DFT results

r2SCAN meta-GGA run on La2RhPt3Sb4 in P-4m2 finished: Fermi-level density of states g(EF) in the presence of SOC = 0.41 per eV per atom
r²SCAN+rVV10 run on monoclinic Rb2PuSnTe4 in P2/m finished: Fermi-level density of states g(EF) in the presence of SOC = 0.64 per eV per atom
r2SCAN meta-GGA run on cubic Sc4Ir7P6 in Im-3m finished: Fermi-level density of states g(EF) in the presence of SOC = 0.38 per eV per atom, spin-orbit-corrected cohesive energy E_coh = 5.80 eV/atom
r2SCAN meta-GGA run on Ce12Re5C15 in P-62m finished: Fermi-level density of states g(EF) in the presence of SOC = 0.87 per eV per atom
r²SCAN+rVV10 run on hexagonal BaSnAsO in P6_3mc finished: Fermi-level density of states g(EF) in the presence of SOC = 0.30 per eV per atom
r2SCAN meta-GGA run on hexagonal Mg6PdSb2 in P-62m finished: Fermi-level density of states g(EF) in the presence of SOC = 0.43 per eV per atom
r2SCAN meta-GGA run on monoclinic Fe3IrP8 in P2/m finished: Fermi-level density of states g(EF) in the presence of SOC = 0.14 per eV per atom, spin-orbit-corrected cohesive energy E_coh = 4.42 eV/atom
r2SCAN meta-GGA run on orthorhombic LaRhSn2 in Cmcm finished: Fermi-level density of states g(EF) in the presence of SOC = 0.35 per eV per atom
r²SCAN+rVV10 run on monoclinic La4IrPtSe2 in P2/m finished: Fermi-level density of states g(EF) in the presence of SOC = 0.71 per eV per atom
r2SCAN meta-GGA run on orthorhombic Ca6MgAu2 in Immm finished: Fermi-level density of states g(EF) in the presence of SOC = 0.79 per eV per atom
r2SCAN meta-GGA run on α-ThSi2-type ytterbium disilicide finished: Fermi-level density of states g(EF) in the presence of SOC = 0.48 per eV per atom
r2SCAN meta-GGA run on orthorhombic TaRhPd in Cmcm finished: Fermi-level density of states g(EF) in the presence of SOC = 0.26 per eV per atom
r2SCAN meta-GGA run on orthorhombic Mg3Pd2Au3 in Pmmm finished: Fermi-level density of states g(EF) in the presence of SOC = 0.33 per eV per atom
r2SCAN meta-GGA run on cubic Sc3BSb in Pm-3m finished: Fermi-level density of states g(EF) in the presence of SOC = 0.51 per eV per atom
r²SCAN+rVV10 run on tetragonal Ba4AlBi4 in P4_2/nmc finished: Fermi-level density of states g(EF) in the presence of SOC = 0.43 per eV per atom
r²SCAN+U run on triclinic Ca3Mn2SbO9 in P-1 finished: Fermi-level density of states g(EF) in the presence of SOC = 0.03 per eV per atom
r2SCAN meta-GGA run on tetragonal VW2Ru9 in P4/mmm finished: Fermi-level density of states g(EF) in the presence of SOC = 0.90 per eV per atom, spin-orbit-corrected cohesive energy E_coh = 6.26 eV/atom
r2SCAN meta-GGA run on rhombohedral Sr3Pt7Ga2 in R-3m finished: Fermi-level density of states g(EF) in the presence of SOC = 0.35 per eV per atom
r2SCAN meta-GGA run on tetragonal Y2TaIr4Ge3 in P-4m2 finished: Fermi-level density of states g(EF) in the presence of SOC = 0.54 per eV per atom
r2SCAN meta-GGA run on monoclinic HfZr2Co2Pd2As4 in Pm finished: Fermi-level density of states g(EF) in the presence of SOC = 0.33 per eV per atom
r2SCAN meta-GGA run on monoclinic Y2BiO5 in P2_1/c finished: Fermi-level density of states g(EF) in the presence of SOC = 0.06 per eV per atom
r²SCAN+rVV10 run on ZrTeS in R3m finished: Fermi-level density of states g(EF) in the presence of SOC = 0.12 per eV per atom
r2SCAN meta-GGA run on tetragonal NbNi14Sb in P4/mmm finished: Fermi-level density of states g(EF) in the presence of SOC = 1.20 per eV per atom
r2SCAN meta-GGA run on tetragonal Ta2CrPt9 in P4/mmm finished: Fermi-level density of states g(EF) in the presence of SOC = 0.27 per eV per atom, spin-orbit-corrected cohesive energy E_coh = 6.00 eV/atom